Computed values

According to DFT-HSE06, Al-site Hf (HfAl) in zinc-blende aluminium arsenide (space group F-43m, no. 216) has a Hf–As nearest-neighbour bond length for charge +1 of 2.58 Å and a Hf displacement from the ideal lattice site, charge state +1 of 0.09 Å.